Simulation summary

| Formula | Space group | Case | Functional | Calculated band gap [eV] |
|---|---|---|---|---|
| ordered Cd₀.₂Hg₀.₈Se₀.₂Te₀.₈(010) surface | Imm2 | 6.8 Å film | r²SCAN | 0.74 |
| CoCrAs2 | Pmn21 | - | rMS-RPBEl | 0.00 |
| NaO | P63/mmc | - | HISS | 5.02 |
| SrAgAlGa₅ | P4mm | - | rMS-RPBEl | 0.00 |
| Ga₂Sn₂Bi(100) surface | P4/mbm | 8.5 Å film | HSE06 | 0.00 |
| TiTaNbRh(110) surface | P4mm | 9.0 Å film | HSE06 | 0.00 |
| Ba₂MgAsSb | - | (100) film, about 10 Å thick (on the ordered crystal's own axes), with Ca for the outermost Ba | HSE06 | 1.39 |
| GaB₄As₅(100) surface | Imm2 | 3.5 Å film | HSE06 | 2.05 |
| Ca₂HFCl₂ | P4̄m2 | - | optB88-vdW | 4.31 |
| Nb₆CP₂(110) surface | C2/m | 9.5 Å film | HSEsol | 0.00 |
| MgAl₂Se₂S₂ | C2 | - | AM05 | 2.44 |
| Mg₂Ta₂O₇(010) surface | P1̄ | 15.4 Å film | HSE06 | 5.55 |
| Ti₂Te(110) surface | I4/mmm | 12.3 Å film | HSE06 | 0.00 |
| MoRu₂Ni₂(110) surface | I4mm | 7.4 Å film | HISS | 0.00 |
| CsCN₄O₂ | P1̄ | - | PBEsol+D3(BJ) | 1.29 |
| MgSc2B6 | - | (10-10) film, about 14 Å thick ({11-20} on the underlying hexagonal axes) | HSE06 | 0.00 |
| LaYO3 | P-6m2 | - | HSE06 | 3.17 |
| Al₂SeSCl₂ | Pm | - | r2SCAN+D3(BJ) | 4.16 |
| NaSr₃PbB₃N₆ | R3̄m | - | HSE06 | 2.50 |
| TaPd₈ | I4/mmm | - | PBEsol+DMFT | 0.00 |
| Ba₂CoN₂ | - | (001) film, about 13 Å thick (on the ordered crystal's own axes), with O for the outermost N | LDA | 0.00 |
| Sc₄Au₂CuGa(112̄0) surface | R3̄m | 7.0 Å film | HSE12s | 0.00 |
| ordered Na₀.₅Li₀.₅BeP | P3̄m1 | - | MS1 | 2.00 |
| La2Zn4Ge2CN | C2/m | - | optPBE-vdW | 0.00 |